{"compound": "Na3Nb5O10", "space_group": "Amm2", "method": "r²SCAN", "volume [Å³ per atom]": 12.4}
{"compound": "BaYCu2O5", "space_group": "Cmcm", "method": "r²SCAN", "energy of formation [eV per atom]": -2.11}
{"compound": "LiNi2SbO6", "space_group": "R3", "method": "r²SCAN+U", "energy of formation [eV per atom]": -1.43}
{"compound": "Mg2IrSn", "space_group": "F-43m", "method": "GGA-PBE", "calculated band gap [eV]": 0.00}
{"compound": "IrTe6Cl3", "space_group": "R-3c", "method": "r²SCAN+D4", "volume [Å³ per atom]": 29.5}
{"compound": "TiFe2NiSi3", "space_group": "C2/m", "method": "r²SCAN", "energy of formation [eV per atom]": -0.27}
{"compound": "LiCe2Cu2Si3", "space_group": "Cmcm", "method": "r²SCAN", "volume [Å³ per atom]": 18.3}
{"compound": "CdGeN2", "space_group": "I-42d", "method": "HSE", "calculated least direct gap [eV]": 2.06}
{"compound": "AlNb3O6", "space_group": "R-3c", "system": "no spin", "method": "r²SCAN", "density [g/cm³]": 6.09, "cohesive energy [eV/atom]": 6.71}
{"compound": "KGaSn2S6", "space_group": "P1", "method": "r²SCAN+rVV10", "density [g/cm³]": 3.44, "energy above competing phases [meV/atom]": 42, "cohesive energy [eV/atom]": 3.71}
{"compound": "BaYbP2O6", "space_group": "P312", "method": "r²SCAN+rVV10", "energy of formation [eV per atom]": -2.90}
{"compound": "Cs2LiAuCl6", "space_group": "C2/m", "method": "r²SCAN+rVV10", "net moment [μB per atom]": 0.00}
{"compound": "Li2PdSb2", "space_group": "P2_1/c", "method": "HSE", "calculated band gap [eV]": 0.41}
{"compound": "RhPS", "space_group": "Pca2_1", "method": "r²SCAN", "volume [Å³ per atom]": 15.2}
{"compound": "Mg2NI", "space_group": "I-42d", "method": "r²SCAN", "density [g/cm³]": 3.66, "cohesive energy [eV/atom]": 3.26}
{"compound": "RbZn2SbAs", "space_group": "P4/mmm", "method": "r²SCAN+rVV10", "energy of formation [eV per atom]": -0.40}
{"compound": "TlCu(SO4)(OH)", "space_group": "P2_1/m", "method": "r²SCAN+rVV10", "shear modulus [GPa]": 15, "Young's modulus [GPa]": 41}
{"compound": "CsTl4Br3Cl2", "space_group": "R-3m", "method": "HSE", "calculated least direct gap [eV]": 3.33}
{"compound": "Lu(OH)3", "space_group": "R3c", "method": "r²SCAN+D4", "energy of formation [eV per atom]": -2.06}
{"compound": "Pb2ThTe4", "space_group": "I-42d", "system": "no spin", "method": "r²SCAN+rVV10", "density [g/cm³]": 8.48, "cohesive energy [eV/atom]": 4.05}
{"compound": "CuPdGaGeSe4", "space_group": "I-4", "method": "HSE", "calculated band gap [eV]": 0.00}
{"compound": "gallium germanium telluride", "space_group": "R-3m", "method": "r²SCAN+rVV10", "net moment [μB per atom]": 0.00}
{"compound": "Rb4NbSbCl12", "space_group": "P4/mmm", "method": "HSE", "calculated band gap [eV]": 0.20}
{"compound": "Fe2V2MoO11", "space_group": "P3", "method": "r²SCAN+U", "energy of formation [eV per atom]": -2.00}